Calculated properties

Calculations on Tl3NaF6 [Fm-3m] with DFT-HSE06 yield a theoretical band-gap energy of 4.87 eV.